{"formula": "Al2Ge2O7(-143) surface", "sg": "#2", "xc": "r²SCAN", "surface energy σ [J/m2]": 1.46}
{"formula": "Ti3BO(001) surface", "sg": "#62", "xc": "GGA-PBEsol", "surface energy σ [J/m2]": 2.80}
{"formula": "Cu3In3Ga2P2S6", "sg": "Cm", "case": "(110) surface", "xc": "r²SCAN+rVV10", "surface energy σ [J/m2]": 0.71}
{"formula": "BiRu3O9(10-12) surface", "sg": "#158", "xc": "r²SCAN+rVV10", "remark": "may be polar", "surface energy σ [J/m2]": 0.92}
{"formula": "GaGe14Bi(211) surface", "sg": "#216", "xc": "r²SCAN", "surface energy σ [J/m2]": 0.91}
{"formula": "TiNb3B8(20-21) surface", "sg": "#191", "xc": "r²SCAN", "surface energy σ [J/m2]": 2.14}
{"formula": "Hf2TaC2N", "sg": "P63/mmc", "case": "(20-21) surface", "xc": "r²SCAN", "surface energy σ [J/m2]": 2.77}
{"formula": "Tb2Er2Fe2NiCuC4", "sg": "P-4m2", "case": "(001) surface", "xc": "r²SCAN", "surface energy σ [J/m2]": 2.06}